DFT results

| formula | theory | remark | lg(k_fwd/s⁻¹) at 200 °C | lg(k_fwd/s⁻¹) at 300 °C | lg(k_fwd/s⁻¹) at 400 °C | log10 of the reverse rate coefficient in s⁻¹ per surface site at 300 °C, for unit coverages of the reacting species |
|---|---|---|---|---|---|---|
| reaction Hf(N(CH3)2)4(NH3)* → Hf(N(CH3)2)3(NH3)* + N(CH3)2* on Hf/N-terminated HfN(100) | harmonic transition-state theory on optB88-vdW//rev-vdW-DF2 | the same calculation in rev-vdW-DF2 missed its lab check on barriers | 6.3 | 7.5 | 8.4 | 0.2 |